Computed values

Cu3Au-type Zn3Ti, (111) face, 4.5 Å thick by DFT (PBE) (remark: doubtful: it includes the strain energy of another functional's geometry) => surface energy γ 1.28 J/m^2
Mo2N in R-3m, #166, (11-20) face, 4.4 Å thick by DFT (PBE) => surface energy γ 2.62 J/m^2
ScInN2 in P3m1, neutral Sc-on-In antisite (site 1 of 3), 36-atom cell, from the pure elements by DFT (r2SCAN) => energy of formation -4.34 eV
Ag, (0001)-oriented slab, approximately 7 Å thick, with In on the outermost Ag sites by DFT (PBE) => mean nearest-neighbour (NN) spacing 2.917 angstrom, thickness excluding van der Waals radii 5.277 angstrom, first-neighbor distance from a substitutional site to the film's host atoms 3.130 angstrom
Al2Ti in Cmcm, #63, (001) face, 9.4 Å thick by DFT (PBE) => calculated VBM–CBM gap 0.00 eV
HfTiO4 in Pmn21, (100) surface, 7.8 Å film by DFT (PBE) => calculated minimum vertical band gap 3.929 eV
NbWMo2S8 in P1, neutral S vacancy (site 6 of 8), 24-atom cell, from the pure elements by PBE+D3(BJ) (remark: doubtful: it relaxed to a cell whose proportions differ from the given one's by over 8%) => energy of formation 3.10 eV
ordered NbAs0.5P0.5 in Cc, #9, neutral Li at an interstitial site (Li_{i}), 32-atom supercell, referenced to the pure elements by PET-MAD-S 1.6 (machine-learned potential) => energy of formation 0.58 eV
zincblende CuCl in F-43m, #216, (110) face, 13.1 Å thick by PET-MAD-S 1.6 (machine-learned potential) (remark: doubtful: the cells may differ in a second way, such as a distortion that only some of them made, so their differences needn't come from the stated change) => surface energy γ -0.02 J/m^2
InAl2P3 in P3m1, (11-20) surface, 4.0 Å film by DFT (PBE) => EA 3.70 eV
InCuO2 in P3m1, #156, (11-20) face, 3.4 Å thick by DFT (PBEsol) => surface energy γ 0.56 J/m^2
NbTi2N3 in C2/m, #12, (100) face, 6.5 Å thick by DFT (PBEsol) (remark: doubtful: it includes the strain energy of another functional's geometry) => surface energy γ 1.54 J/m^2
Hf2CN in R-3m, (11-20) surface, 9.7 Å film by DFT (PBE) (remark: doubtful: it includes the strain energy of another functional's geometry) => surface energy γ 3.35 J/m^2
ordered MgSn0.25Si0.75N2 in P3m1, #156 by DFT (PBE) => heat of formation -0.65 eV/atom
monoclinic CoGe, (100) face, 11.4 Å thick by DFT (PBEsol) => mean nearest-neighbour (NN) spacing 2.347 angstrom, separation of the film's two opposite outermost atomic planes 10.07 angstrom, minimum interatomic distance 2.283 angstrom
ordered Mg0.75Hg0.25S0.5Se0.5 in Pmm2, #25, neutral Se-on-Hg antisite defect (Se_{Hg}), calculated in a cell of 32 atoms by DFT (PBE) => mean outward NN displacement Δr around the defect -0.006 angstrom, maximum host-atom displacement 0.275 angstrom